Calculated properties

PBEsol predicts that Mg₂TaN₃ (space group C2/c) has a computed lowest direct band-gap energy E_dir of 2.347 eV.
r²SCAN+rVV10 gives Pd₂AuSn (space group Fm3̄m) a near-Fermi-level density of states (DOS, window half-width ≈ 0.2 eV) of 0.357 states/eV per atom and an average electron speed at the Fermi level of 10.20 10⁵ m/s.